{"compound": "VPd3Cu2", "space_group": "P4/mmm, tetragonal", "method": "PET-MAD-S 1.6 (machine-learned potential)", "remark": "without LO-TO splitting", "highest optical phonon frequency at Γ [1/cm]": 265}
{"compound": "KRhTe2", "space_group": "R3m, rhombohedral", "method": "SevenNet-l3i5 (machine-learned potential)", "remark": "without LO-TO splitting", "highest optical phonon frequency at Γ [1/cm]": 146}
{"compound": "CoNi2Cu5", "space_group": "R3m, rhombohedral", "method": "PET-OMat-S (machine-learned potential)", "remark": "without LO-TO splitting", "highest optical phonon frequency at Γ [1/cm]": 284}
{"compound": "Mg4Au3Cu", "space_group": "R-3m, rhombohedral", "method": "PBEsol", "remark": "without LO-TO splitting", "highest optical phonon frequency at Γ [1/cm]": 277}
{"compound": "CaBiBS4", "space_group": "C2/m, monoclinic", "method": "rVV10", "remark": "without LO-TO splitting", "highest optical phonon frequency at Γ [1/cm]": 849}
{"compound": "PdNi6", "space_group": "R-3m, rhombohedral", "method": "MACE-MPA-0 (machine-learned potential)", "remark": "without LO-TO splitting", "highest optical phonon frequency at Γ [1/cm]": 273}
{"compound": "RhNi2Te6", "space_group": "P-31m, trigonal", "method": "PBEsol", "remark": "without LO-TO splitting", "highest optical phonon frequency at Γ [1/cm]": 227}
{"compound": "Sc3HfPd4", "space_group": "R-3m", "method": "PBEsol", "remark": "without LO-TO splitting", "highest optical phonon frequency at Γ [1/cm]": 228}